{"compound": "Au6SbZn", "space_group": "P4/mmm", "method": "r²SCAN", "N(EF) including spin-orbit coupling [per eV per atom]": 0.34}